DFT results

AgSc4AlSe8 (space group P-42m) was studied in DFT-PBEsol, where its orientationally averaged effective hole mass (harmonic average) equals 0.985 m0.

Within DFT-PBEsol, KHgBiBr3Cl3 (space group P1) (remark: doubtful: it relaxed to a cell whose proportions differ from the given one's by over 8%) is found to have an orientationally averaged effective hole mass (harmonic average) of 2.523 m0, a G_VRH of 3.95 GPa, a Hill-averaged Young's modulus of 10.55 GPa, a ν (Hill average) of 0.334 and a longitudinal sound speed in the polycrystalline material of 1.912 km/s.